Computed values

Calculations on a C atom (bonded to 3 H and C; 3.8 Å above the adsorbate-free surface's top heavy atom) of intact adsorbed AlEt3 on clean Co(0001) surface (adsorbed at an areal density of 1.19/nm²) with r²SCAN on r²SCAN+rVV10 geometries (remark: partly dissociated, with a bond stretched by over 18%; at best metastable, as a reacted form is lower; the hole is probably overscreened in this small cell) yield a Bader charge of C (with the core hole, counting its charge) of -1.09 e and an adsorbate's gain of Bader electrons with the core hole (which overstates the charge transfer) of 0.50.